Formula  System  Method  Remark  Quadrupole coupling C_Q of ¹⁷O [MHz]
underdense amorphous InGaZnO4 of density 4.75 g/cm³  O atom (bonded to 1 In, 2 Ga and 1 Zn; 2.76 Å from the defect) at an O vacancy holding one H (charge -1; as H on metal; the missing O was bonded to 1 In, 1 Ga and 2 Zn; nearest metals Zn at 1.7 Å, Ga at 2.0 Å, Zn at 2.3 Å, In at 2.5 Å and Zn at 3.2 Å)  LAK on r2SCAN geometries  such values missed their lab check; a learned potential made the glass; it may ionize in a larger cell; metals trap two of the electrons, and in HSE06 such forms are almost never as stable as charge +1; the sign means little, as η is near 1  -2.23